First-principles data

| Compound | Symmetry | System | Functional | Remark | Result | lab value |
|---|---|---|---|---|---|---|
| Ca₃BAsO₃ | P6₃/mmc, hexagonal | neutral point defect V(Ca) (6-fold site), 48-atom cell, chemical potentials of the pure elements | vdW-DF | doubtful: it includes the strain energy of another functional's geometry | energy of formation 5.6 eV | - |
| B1 SiC | - | (001) facet, slab thickness = 8.1 Å | r²SCAN | - | calculated VBM–CBM gap 0.0 eV | bulk SiC (6H, P63mc): band gap 3.05 eV (approximate) |
| MgSc₂Ga₂ | P4/mbm, tetragonal | neutral point defect Gaᵢ, calculated in a cell of 30 atoms | GGA-PBEsol | - | max. displacement of host atoms 0.682 Å | - |
| Mo4W2C3Si3 | P321 | - | SevenNet-0 (machine-learned potential) | - | average volume per atom 13 Å³ per atom | - |
| Ag | - | neutral point defect V(Ag), 27-atom cell, chemical potentials of the pure elements | GGA-PBE | doubtful | energy of formation 0.7 eV | Ag (fcc, Fm-3m): vacancy formation energy 1.06 eV (quenching) |
| NiAs-type CrSb | P63/mmc | (10-10) surface, 10.4 Å film | GGA-PBE | - | average nearest-neighbor distance 2.722 Å; z_max − z_min of the slab's atomic positions 9.295 Å; minimum nearest-neighbour distance 2.713 Å | - |
| SrS₂ | I4/mcm, tetragonal | neutral point defect Sᵢ, supercell of 24 atoms, under sulfur-rich conditions | revTPSS | doubtful: it includes the strain energy of another functional's geometry | energy of formation 1.6 eV | - |
| Ga5As4Sb | R3m | - | MACE-MPA-0 (machine-learned potential) | without LO-TO splitting | highest Γ-point phonon frequency 245 1/cm | - |
| LiBiO3 | R-3 | - | r2SCAN+rVV10 | doubtful | mh* (harmonic average over directions) 2.577 m_0 | - |
| GaAl₂AsSb₂ | Imm2, orthorhombic | (010) facet, slab thickness = 6.4 Å | GGA-PBEsol | - | calculated minimum direct energy gap 0.433 eV | - |
| ScVB2 | P21/m | - | GGA-PBE | doubtful: it includes the strain energy of another functional's geometry | ΔHf -0.5 eV atom⁻¹ | - |
| Ta₂Mo₂AsP₃ | Cm, monoclinic | (010) facet, slab thickness = 8.3 Å | rev-vdW-DF2 | doubtful: it includes the strain energy of another functional's geometry | E_surf 2.6 J m⁻² | - |